Simulation summary

Cd<sub>3</sub>CoSeS<sub>3</sub> (space group Amm2) by GGA-PBE => V/N 24.8 Å³ per atom
(010)-oriented Sn<sub>2</sub>Ge<sub>4</sub>Se<sub>3</sub>Te<sub>3</sub> surface (space group Cm), thickness t = 12.5 Å by r2SCAN meta-GGA => E<sub>vac</sub> − E<sub>VBM</sub> 4.66 eV
Sn<sub>2</sub>SiGe<sub>3</sub> (space group Cm) by GGA-PBE => V/N 27.0 Å³ per atom
Li<sub>3</sub>Al<sub>2</sub>GaO<sub>6</sub> (space group C2/m) by HSE06 hybrid DFT (remark: doubtful: it includes the strain energy of another functional's geometry) => formation energy referenced to the R-3m phases of LiAlO<sub>2</sub> and LiGaO<sub>2</sub> 7.460 meV per atom
Ta2Mo2SSe7 (space group P3m1), neutral Mo vacancy (site 1 of 2), 36-atom cell, from the pure elements by MACE-MPA-0 (machine-learned potential) (remark: doubtful: it includes the strain energy of another functional's geometry) => E<sub>form</sub> 3.77 eV
(010)-oriented PtPd<sub>5</sub>Si<sub>3</sub> surface (space group Amm2), thickness t = 5.6 Å by MACE-MPA-0 (machine-learned potential) => surface formation energy 1.41 J m⁻²
alpha-zirconium monosilicide, neutral vacant silicon site (VSi), 32-atom supercell by GGA-PBE => electronic density of states near the Fermi level (within about 0.4 eV) 0.440 states/eV per atom
TiWO5 (space group Pmn21), (100) surface, 9.5 Å film by GGA-PBE => electron affinity 5.34 eV
In<sub>2</sub>GaSb<sub>3</sub> (space group P3m1), neutral antimony antisite on the indium site (SbIn) (site 1 of 2), biaxially strained by +2% in the (0001) plane ({111} in cubic notation), cell of 24 atoms by GGA-PBEsol => mean outward NN displacement Δr around the defect 0.103 angstrom, maximum host-atom displacement Δr<sub>max</sub> 0.128 angstrom
TiNbRu<sub>4</sub>Al<sub>2</sub> (space group R-3m), substitutional tin on the aluminum site (SnAl), on 1 of 8 sublattice sites by r2SCAN meta-GGA (remark: doubtful) => electronic density of states near the Fermi level (within about 0.4 eV) 0.363 states/eV per atom
MgAg2Al (space group Fm-3m) by DFT-LDA => electronic density of states near the Fermi level (within about 0.4 eV) 0.243 states/eV per atom
Ti<sub>4</sub>CdAlC<sub>2</sub> (space group P-6m2), neutral vacant aluminum site (VAl), 32-atom supercell by GGA-PBE => electronic density of states near the Fermi level (within about 0.4 eV) 0.655 states/eV per atom
(0001)-oriented hexagonal close-packed lutecium surface, thickness t = 8.0 Å by CHGNet 0.3.0 (machine-learned potential) => surface formation energy 0.69 J m⁻²
magnesium monoxide, substitutional nitrogen on the oxygen site (NO), on 1 of 16 sublattice sites by GGA-PBE => total spin moment per cell 1 μ_B, maximum spin magnetic moment on a single atom 0.762 μ_B
TaWMo2Se8 (space group P3m1), Bi substituting for Se (site 5 of 8), 1 in 24 by GFN1-xTB (tight binding) => electronic density of states near the Fermi level (within about 0.4 eV) 0.211 states/eV per atom
ordered InSb<sub>0.5</sub>As<sub>0.5</sub> (space group P-4m2) by GGA-PBEsol => unit-cell parameter a 4.454 angstrom, cell parameter along the c axis 6.326 angstrom